Computed values

compound, symmetry, system, functional, remark, ²⁹Si HFC A_xx (principal value of smallest magnitude) [MHz], ²⁹Si hyperfine parameter A_2 (principal values ordered by magnitude) [MHz], ²⁹Si A-tensor eigenvalue of greatest magnitude [MHz]
diamond cubic silicon, Fd-3m, "Si self-interstitial, charge -1, spin 1/2, about C2v symmetry, nucleus: Si with 4 Si at 2.29 to 2.46 Å, part of the defect and with the most spin, mean of 2 alike", hybrid DFT (HSE06), probably depends on the cell's size; sensitive to the k-mesh; the isotropic part lacks core polarization, 3.23, 4.25, -47.0
β-silicon nitride, P63/m, "Mg-for-Si substitution, charge -1, spin 1/2, about Cs symmetry, nucleus: Si with 4 N at 1.72 to 1.74 Å, 1.74 Å from the atom with the most spin, mean of 2 alike", hybrid DFT (HSE06), the isotropic part lacks core polarization, 28.1, 28.3, 29.2
4H-SiC, P63mc, "interstitial C next to interstitial O, 4H polytype, charge +1, spin 1/2, about Cs symmetry, nucleus: Si with 3 C at 1.72 to 1.79 Å and 1 O at 1.74 Å, 1.72 Å from the atom with the most spin", hybrid DFT (HSE06), the isotropic part lacks core polarization, 33.6, 34.4, 37.3
low quartz (silica), -, "Tc-for-Si substitution, charge +2, spin 1/2, about C2 symmetry, nucleus: Si with 4 O at 1.58 to 1.73 Å, 3.26 Å from the atom with the most spin, mean of 2 alike", hybrid DFT (HSE06), the isotropic part lacks core polarization, -8.11, -8.16, -12.4